First-principles data

compound & symmetry & functional & formation energy [eV per atom] \\
\hline
tetragonal TaNbS & No. 99 & vdW-DF-cx & -0.76 \\